* CaAcZn2 in Fm-3m, (110) surface: r2SCAN work function 3.05 eV
* Ni3Si (trinickel silicide) in #221, (111) face, no spin: r2SCAN work function 5.09 eV
* (31-3)-oriented Er2Pd5Au5 surface in #12: RPBE work function 4.22 eV
* NpNi4Pt in F-43m, (100) surface: r2SCAN work function 4.62 eV
* (11-21)-oriented ScAl2B6 surface in #191: r2SCAN work function 4.09 eV
* Pd3Au5 in Cmmm, (111) surface: RPBE work function 4.98 eV
* (01-12)-oriented LiTi2Ir3 surface in #164: r2SCAN work function 4.59 eV
* (001)-oriented CeIr2B surface in #141: r2SCAN work function 4.10 eV
* (112)-oriented alpha″-Fe8N surface: r2SCAN work function 4.24 eV
* (001)-oriented ZrNbSn surface in #139: r2SCAN work function 3.59 eV
* SmThN2 in R-3m, (10-17) surface: r2SCAN work function 2.36 eV
* (10-10)-oriented BaTaS3 surface in #194: r2SCAN+rVV10 work function 2.96 eV
* TiTa3Nb2 in Cmmm, (100) surface: PBEsol work function 4.71 eV
* LaAgSi2 in Cmcm, (150) surface: r2SCAN work function 3.73 eV
* (101)-oriented CePd2Si2 surface in #139: r2SCAN work function 2.64 eV
* Sc2GeS in R-3m, (10-14) surface: r2SCAN work function 4.01 eV